First-principles data

* ScAg2 (I4/mmm): MS2 density of electronic states g(E) within roughly 0.4 eV on either side of the Fermi level 0.392 states/eV per atom